{"formula": "orthorhombic AlNbI8", "sg": "#63", "case": "point defect H_i", "xc": "r²SCAN+rVV10, against HSE06's band edges", "deepest defect level measured from the nearest band edge [eV]": 0.60, "donor level below the CBM [eV]": 0.60, "defect formation energy of interstitial hydrogen in the +1 charge state for E_F at the top of the valence band [eV]": 0.43}
{"formula": "PbSnP4N8", "sg": "Cm", "case": "Si on P's site", "xc": "r²SCAN+rVV10, against HSE06's band edges", "deepest defect level measured from the nearest band edge [eV]": 0.83, "E_A − E_V of the dopant [eV]": 0.83}
{"formula": "calcium metagermanate garnet", "case": "point defect Na_Ca", "xc": "r²SCAN, against HSE06's band edges", "deepest defect level measured from the nearest band edge [eV]": 1.69, "E_A − E_V of the dopant [eV]": 1.69}
{"formula": "BaTiO3", "sg": "Amm2", "case": "interstitial Au", "xc": "r²SCAN, against HSE06's band edges", "deepest defect level measured from the nearest band edge [eV]": 1.37}
{"formula": "HgBeTe2", "sg": "Pna21", "case": "interstitial H", "xc": "r²SCAN+rVV10, against HSE06's band edges", "deepest defect level measured from the nearest band edge [eV]": 0.80, "donor level below the CBM [eV]": 1.09, "acceptor charge transition level referenced to the VBM [eV]": 0.80}
{"formula": "Ga2Al8As5P5", "sg": "C2", "case": "Si on P's site", "xc": "r²SCAN, against HSE06's band edges", "deepest defect level measured from the nearest band edge [eV]": 0.22, "acceptor charge transition level referenced to the VBM [eV]": 0.22, "classical barrier for nonradiative carrier capture [eV]": 5.23, "acceptor-related emission peak energy [eV]": 1.59}
{"formula": "rhombohedral Li2Ca2MgSn2Te6", "sg": "#160", "case": "point defect H_i", "xc": "r²SCAN+rVV10, against HSE06's band edges", "deepest defect level measured from the nearest band edge [eV]": 0.18, "donor level below the CBM [eV]": 0.92, "acceptor charge transition level referenced to the VBM [eV]": 0.18, "defect formation energy of interstitial hydrogen in the +1 charge state for E_F at the top of the valence band [eV]": 1.65}
{"formula": "orthorhombic sodium aluminum iodide (NaAlI4)", "sg": "#62", "case": "point defect Te_I", "xc": "r²SCAN+rVV10, against HSE06's band edges", "deepest defect level measured from the nearest band edge [eV]": 1.58, "donor level below the CBM [eV]": 3.70, "acceptor charge transition level referenced to the VBM [eV]": 1.58, "classical barrier for nonradiative carrier capture [eV]": 0.94}
{"formula": "monoclinic CuHgBe2GaTe5", "sg": "#4", "case": "point defect H_i", "xc": "r²SCAN+rVV10, against HSE06's band edges", "deepest defect level measured from the nearest band edge [eV]": 0.48, "donor level below the CBM [eV]": 1.08, "acceptor charge transition level referenced to the VBM [eV]": 0.48, "defect formation energy of interstitial hydrogen in the +1 charge state for E_F at the top of the valence band [eV]": 1.49}
{"formula": "cubic Mg4As2Te", "sg": "#227", "case": "point defect Si_As", "xc": "r²SCAN+rVV10, against HSE06's band edges", "deepest defect level measured from the nearest band edge [eV]": 0.84}
{"formula": "trigonal Mg3HfSn4I18", "sg": "#143", "case": "point defect In_Sn", "xc": "r²SCAN+rVV10, against HSE06's band edges", "remark": "relaxed again to a c axis 9% shorter than its try's", "deepest defect level measured from the nearest band edge [eV]": 1.20, "acceptor charge transition level referenced to the VBM [eV]": 1.22}
{"formula": "orthorhombic La6Zn2O6Te2Se3", "sg": "#44", "case": "point defect As_Se", "xc": "r²SCAN, against HSE06's band edges", "deepest defect level measured from the nearest band edge [eV]": 0.71, "E_A − E_V of the dopant [eV]": 0.71}